First-principles data

With DFT (r2SCAN), we obtain for monoclinic Ni6Ga5 in #12 a plasma energy ħω_p of 2.98 eV, an RMS Fermi velocity of 3.07 ×10⁵ m/s, a λ × ρ_0 of 18.7 ×10⁻¹⁶ Ω m², a minimum plasma energy ħω_p of 2.86 eV, a plasma frequency along the direction where it is highest of 3.18 eV and a figure of merit ρλ along the optimal transport axis of 17.7 ×10⁻¹⁶ Ω m².
Calculations on monoclinic RbTlWS4 in #11 with r²SCAN+rVV10 yield a V_zz at the W nucleus of 4.58 ×10²¹ V/m² and a η of the EFG at W of 0.38.